DFT results

Compound	Case	Method	Remark	Result
beta-Ga2O3 (010) (clean surface)	Si atom (in H5Si2; bonded to 2 H and Si, and to O of the surface) of reacted Si2H6 (split into H5Si2 (on O) and H (on Ga)), coverage 0.73 per nm²	r2SCAN+rVV10	the surface is metastable, as it has a lower form; other products may be lower	Si–H bond length 1.49 Å; d(Si–Si) 2.34 Å; interatomic distance of the Si-O bond (adsorbate to substrate) 1.66 Å; Δz above the uppermost heavy atom of the adsorbate-free surface 1.5 Å
am-HfO2 with a surface F concentration of 6.7 at./nm²	Si atom (bonded to H and 3 C) of intact adsorbed SiHMe3, coverage 0.84 per nm²	r2SCAN+rVV10	one small patch, and a learned potential made the glass; the surface is metastable, as it has a lower form	Si–H bond length 1.51 Å; Si–C bond length 1.86 Å; Δz above the uppermost heavy atom of the adsorbate-free surface -0.4 Å